Computed values

Crystal & Symmetry & Theory & Remark & Result \\
\hline
Ca3VN3(001) contacted by NbAs2(10-1), fit 2 & - & r²SCAN+rVV10 with HSE06 band edges & this method failed a lab check: a barrier's change between two metals on one substrate & ΦBn 0.759 eV; ΦBp 1.15 eV \\
Pt(111)/MoB2(10-14) & - & r²SCAN+rVV10 & - & work of separation 4.12 J/m^2; closest atomic contact across the interface 2.07 angstrom; work function of Pt minus that of MoB2 1.02 eV \\
rock-salt TiN & Fm-3m & r²SCAN+rVV10 & - & work of adhesion to sapphire(0001) (r2SCAN+rVV10) 1.15 J/m^2 \\
1L-Bi2Te2Se/1L-SnS2 & - & HSE06 with r²SCAN's spin-orbit shift & - & calculated band gap Eg of SnS2 2.46 eV \\
junction between InxAl1−xN (x = 0.125) and AlN (substrate: AlN(0001)) & - & HSE06 with spin–orbit coupling & this method failed a lab check: barrier for holes & VBO (In0.125Al0.875N relative to AlN) 0.306 eV \\
Nb3Ge(111)/In2Si2O7(010) & - & r²SCAN+rVV10 & this method failed a lab check: work of separation & work of separation 3.15 J/m^2 \\
1L-CdCl2/1L-Cu2WS4 & - & r²SCAN+rVV10 with HSE06 band edges & this method failed a lab check: barrier for holes & VBO (Cu2WS4 relative to CdCl2) 2.56 eV \\
junction between Ge and AlxGa1−xAs (x = 0.875) (substrate: GaAs(110)) & - & HSE06 with spin–orbit coupling & this method failed a lab check: barrier for electrons & CBO (Al0.875Ga0.125As relative to Ge) 0.0814 eV \\
Sr2GeSe4(100)/MnS(100) heterojunction & - & r²SCAN+rVV10 with HSE06 band edges & - & VBO (Sr2GeSe4 relative to MnS) -0.576 eV; CBO (Sr2GeSe4 relative to MnS) -0.763 eV \\
cubic ZrO2(111)/NaYS2(0001) heterojunction & - & r²SCAN+rVV10 with HSE06 band edges & - & VBO (ZrO2 relative to NaYS2) -3.94 eV; CBO (ZrO2 relative to NaYS2) -2.13 eV \\
WS2(0001) contacted by NbSi2(0001) & - & r²SCAN+rVV10 with HSE06 band edges & this method failed a lab check: a barrier's change between two metals on one substrate & ΦBn 0.452 eV; ΦBp 1.05 eV \\
NiTe2(0001)/1T'-MoTe2(001) & - & r²SCAN+rVV10 & - & work of separation 0.370 J/m^2; closest atomic contact across the interface 3.57 angstrom; work function of NiTe2 minus that of MoTe2 -0.106 eV \\